formula  case  functional  remark  calculated ΔEg on doping (host-like band edges) [eV]
4H-SiC (P63mc) with N on 1.56% of the C sites (7.6×10²⁰ cm⁻³)  periodic array of neutral dopants, site beside 4 Si (quasi-cubic), at the undoped r2SCAN lattice, site symmetry 3m, no spin-orbit coupling  LAK on r2SCAN geometries  the same calculation in HSE06 missed its lab check; another form is close in energy, and other methods may prefer it  -0.067
Si-site-doped SiGe (F-43m) with 8.7×10²⁰ Sn atoms per cm³ (3.7% of that sublattice)  chemically ordered alloy, periodic neutral impurities, r2SCAN lattice of the undoped host, spin-orbit coupling neglected  r2SCAN meta-GGA  the same calculation in HSE06 missed its lab check  -0.049
tetragonal SnO2 (P42/mnm) doped with 5.7×10²⁰ cm⁻³ Sb (2.08% of the Sn sites)  without spin-orbit coupling, periodic arrangement of neutral dopant atoms, undoped bulk r2SCAN cell dimensions  TASK on r2SCAN geometries  the same calculation in HSE06 missed its lab check  -0.099
c-Ge (Fd-3m) at a substitutional Te doping level of 6.8×10²⁰ cm⁻³ (atomic fraction 1.56%)  periodically repeated neutral dopants, lattice constants fixed at the undoped r2SCAN values, no SOC, L-point conduction band edge  TASK on r2SCAN geometries  the same calculation in HSE06 missed its lab check; the band edge that is followed isn't the host's outermost in this method  -0.025
2H-phase WSe2 (P63/mmc) with 3.12% V-for-W substitution (dopant concentration 5.0×10²⁰ cm⁻³)  layered crystal in bulk form, neutral dopant superlattice, r2SCAN+rVV10 cell parameters of the undoped host, SOC excluded  r2SCAN on r2SCAN+rVV10 geometries  the same calculation in HSE06 missed its lab check  -0.040
Si-site-doped SiGe (F-43m) with 3.7×10²⁰ In atoms per cm³ (1.56% of that sublattice)  chemically ordered alloy, periodic neutral impurities, r2SCAN lattice of the undoped host, spin-orbit coupling neglected  LAK on r2SCAN geometries  the same calculation in HSE06 missed its lab check  -0.106
β-Ga2O3 (C2/m) with Ta on 2.5% of the Ga sites (9.5×10²⁰ cm⁻³)  periodic array of neutral dopants, site beside 6 O, at the undoped r2SCAN lattice, no spin-orbit coupling  r2SCAN meta-GGA  the same calculation in HSE06 missed its lab check  0.050
heavily lead-doped germanium (Fd-3m, 3.12% of sites substituted, 1.4×10²¹ cm⁻³)  periodically repeated neutral dopants, lattice constants fixed at the undoped r2SCAN values, no SOC, L-point conduction band edge  HSE06 on r2SCAN geometries  this method missed its lab check; the band edge that is followed isn't the host's outermost in this method  -0.074
Ge-site-doped SiGe (F-43m) with 2.2×10²⁰ C atoms per cm³ (0.926% of that sublattice)  chemically ordered alloy, periodic neutral impurities, r2SCAN lattice of the undoped host, spin-orbit coupling neglected  LAK on r2SCAN geometries  the same calculation in HSE06 missed its lab check  -0.004
Ga-site-doped GaAs (F-43m) with 8.1×10²⁰ Si atoms per cm³ (3.7% of that sublattice)  without spin-orbit coupling, periodic arrangement of neutral dopant atoms, undoped bulk r2SCAN cell dimensions  LAK on r2SCAN geometries  the same calculation in HSE06 missed its lab check  -0.127
In-site-doped InAs (F-43m) with 5.6×10²⁰ B atoms per cm³ (3.12% of that sublattice)  periodically repeated neutral impurity, at the pure host's r2SCAN+rVV10 lattice constants, SOC not included  TASK on r2SCAN geometries  the same calculation in HSE06 missed its lab check  -0.151
heavily Ge-doped 4H-SiC (P6_3mc) with 6.25% substitution on the Si sublattice (3.0×10²¹ cm⁻³)  ordered neutral h-site dopants, 4 C neighbors, undoped-host lattice (r2SCAN), site sym. 3m, w/o SOC  HSE06 on r2SCAN geometries  this method missed its lab check; another form is close in energy, and other methods may prefer it; other states lie between the host-like edges  0.035
Ge-site-doped SiGe (F-43m) with 8.7×10²⁰ In atoms per cm³ (3.7% of that sublattice)  chemically ordered alloy, periodic neutral impurities, r2SCAN lattice of the undoped host, spin-orbit coupling neglected  LAK on r2SCAN geometries  the same calculation in HSE06 missed its lab check  -0.176
SnO2 (P42/mnm) with Mo on 6.25% of the Sn sites (1.7×10²¹ cm⁻³)  periodic array of neutral dopants, at the undoped r2SCAN lattice, no spin-orbit coupling  HSE06 on r2SCAN geometries  this method missed its lab check; other states lie between the host-like edges  0.214
4H-SiC (P63mc) with Sb on 2.08% of the Si sites (1.0×10²¹ cm⁻³)  periodic array of neutral dopants, site beside 4 C (hexagonal), at the undoped r2SCAN lattice, site symmetry 3m, no spin-orbit coupling  TASK on r2SCAN geometries  the same calculation in HSE06 missed its lab check; another form is close in energy, and other methods may prefer it  -0.044
InP (F-43m) with Be on 6.25% of the In sites (1.2×10²¹ cm⁻³)  periodic array of neutral dopants, at the undoped r2SCAN+rVV10 lattice, no spin-orbit coupling  TASK on r2SCAN geometries  the same calculation in HSE06 missed its lab check  0.004
Si3Ge (P-4m2) with Sb on 2.08% of the Ge sites (2.5×10²⁰ cm⁻³)  ordered alloy, periodic array of neutral dopants, at the undoped r2SCAN lattice, no spin-orbit coupling  r2SCAN meta-GGA  the same calculation in HSE06 missed its lab check  -0.034
Si3Ge:Te (P-4m2, 4.17% of Si sites, [Te] = 1.5×10²¹ cm⁻³)  ordered alloy, periodic array of neutral dopants, site beside 2 Si and 2 Ge, at the undoped r2SCAN lattice, site symmetry mm2, no spin-orbit coupling  HSE06 on r2SCAN geometries  this method missed its lab check; another form is close in energy, and other methods may prefer it  -0.010
GaAs (F-43m) with 6.25% of the Ga atoms replaced by Mg (1.4×10²¹ cm⁻³)  without spin-orbit coupling, periodic arrangement of neutral dopant atoms, undoped bulk r2SCAN cell dimensions  r2SCAN meta-GGA  the same calculation in HSE06 missed its lab check  0.095
heavily N-doped 4H-SiC (P6_3mc) with 2.78% substitution on the C sublattice (1.3×10²¹ cm⁻³)  ordered neutral h-site dopants, 4 Si neighbors, undoped-host lattice (r2SCAN), site sym. 3m, w/o SOC  r2SCAN meta-GGA  the same calculation in HSE06 missed its lab check; another form is close in energy, and other methods may prefer it  0.017
c-Si (Fd-3m) at a substitutional Sb doping level of 3.9×10²⁰ cm⁻³ (atomic fraction 0.781%)  without spin-orbit coupling, periodic arrangement of neutral dopant atoms, undoped bulk r2SCAN cell dimensions  HSE06 on r2SCAN geometries  this method missed its lab check  -0.024
heavily Bi-doped 4H-SiC (P6_3mc) with 2.08% substitution on the Si sublattice (1.0×10²¹ cm⁻³)  periodically repeated neutral dopants, k site coordinated by 4 C, r2SCAN lattice constants of the pristine host, site symmetry 3m, no SOC  r2SCAN meta-GGA  not checked against measurements; another form is close in energy, and other methods may prefer it; its carriers are neither clearly free nor bound  -0.070
In-site-doped InAs (F-43m) with 5.6×10²⁰ Zn atoms per cm³ (3.12% of that sublattice)  periodically repeated neutral impurity, at the pure host's r2SCAN+rVV10 lattice constants, SOC not included  LAK on r2SCAN geometries  the same calculation in HSE06 missed its lab check  -0.007
As-site-doped InAs (F-43m) with 2.8×10²⁰ Si atoms per cm³ (1.56% of that sublattice)  periodically repeated neutral impurity, at the pure host's r2SCAN+rVV10 lattice constants, SOC not included  r2SCAN meta-GGA  the same calculation in HSE06 missed its lab check  -0.010